Calculated properties

We ran r2SCAN on the (10-10) surface of CaIr3B2 (space group P6/mmm) and found that its surface energy σ is 2.18 J m-2.

We ran r2SCAN on the (110) surface plane of Na5GaGe2 (space group P2_1/m, monoclinic) and found that its surface energy σ is 0.37 J m-2.

When the (11-22) surface plane of SrAlIO6 (space group P312, trigonal) is calculated with r2SCAN, the surface energy σ is 1.18 J m-2.

When the (101) surface of MgAl2S4 (space group I-4) is calculated with r2SCAN (remark: may be polar), the surface energy σ is 0.69 J m-2.

When the (001) surface of Sc5SiTe5 (space group C2/m) is calculated with r2SCAN+rVV10, the surface energy σ is 0.68 J m-2.

We ran r2SCAN+U on the (100) surface plane of MgMo2O4 (space group Fd-3m, cubic) and found that its surface energy σ is 1.68 J m-2.

When the (221) surface of Nb3Al2 (space group P4/mbm) is calculated with r2SCAN (remark: perhaps lowered by a distortion), the surface energy σ is 2.47 J m-2.

When the (0001) surface plane of Nd3Th8 (space group R-3m, rhombohedral) is calculated with r2SCAN, the surface energy σ is 0.91 J m-2.

We ran r2SCAN on the (11-20) surface plane of Ba3Bi2O8 (space group R-3m, rhombohedral) and found that its surface energy σ is 0.55 J m-2.

We ran r2SCAN on the (10-11) surface plane of Zr4AlC3 (space group P6_3/mmc, hexagonal) and found that its surface energy σ is 2.10 J m-2.

We ran r2SCAN on the (01-11) surface of SrAlSiH (space group P3m1) (remark: may be polar) and found that its surface energy σ is 0.95 J m-2.

When the (110) surface plane of CaLa3H8 (space group Pm-3m, cubic) is calculated with r2SCAN, the surface energy σ is 0.84 J m-2.

We ran r2SCAN on the (212) surface plane of Hf7N8 (space group P-1, triclinic) and found that its surface energy σ is 1.57 J m-2.

We ran r2SCAN on the (0001) surface plane of Ba2Sr(PO4)2 (space group R-3m, rhombohedral) and found that its surface energy σ is 0.44 J m-2.

We ran r2SCAN on the (011) surface plane of Cs2CoSe2 (space group Ibam, orthorhombic) and found that its surface energy σ is 0.27 J m-2.

When the (301) surface plane of NaIn8 (space group I4/mmm, tetragonal) is calculated with r2SCAN, the surface energy σ is 0.34 J m-2.

When the (001) surface plane of Na4Fe3AlO8 (space group P1, triclinic) is calculated with r2SCAN, the surface energy σ is 1.21 J m-2.

When the (111) surface plane of LaAsTe (space group Pnma, orthorhombic) is calculated with r2SCAN, the surface energy σ is 0.63 J m-2.

When the (13-3) surface of Li2SnS3 (space group C2/c) is calculated with r2SCAN, the surface energy σ is 0.38 J m-2.

When the (10-12) surface of HfPtGa (space group P-62c) is calculated with r2SCAN, the surface energy σ is 1.84 J m-2.

When the (102) surface plane of tetragonal spinel CuRh2O4 is calculated with r2SCAN, the surface energy σ is 1.48 J m-2.

We ran r2SCAN on the (11-20) surface plane of wurtsalt ZnZrN2 (space group P3m1, trigonal) and found that its surface energy σ is 1.60 J m-2.

We ran r2SCAN on the (111) surface plane of La5Ge6 (space group Cmmm, orthorhombic) and found that its surface energy σ is 0.75 J m-2.

When the (10-10) surface plane of Hf5Ge3 (space group P6_3/mcm, hexagonal) is calculated with PBEsol, the surface energy σ is 2.02 J m-2.